Simulation summary

[PBEsol on HSE06 geometries] ZnO, Zn-site Cr, net charge +1, electron spin 3/2, roughly Cs local symmetry: total chromium spin population = 2.58 electrons, total oxygen spin population = 0.27 electrons, total zinc spin population = 0.16 electrons
[HSE06] monoclinic ZrO2, Zr-site Cr, -1 charge state, S = 3/2, symmetry close to C1: total chromium spin population = 2.89 electrons, total oxygen spin population = 0.08 electrons, total zirconium spin population = 0.03 electrons
[r2SCAN on HSE06 geometries] Si, Cr–Zn complex (Cr_i–Zn_Si), q = -1, S = 5/2, approximately C_3v symmetry: total chromium spin population = 3.65 electrons, total silicon spin population = 1.30 electrons, total zinc spin population = 0.05 electrons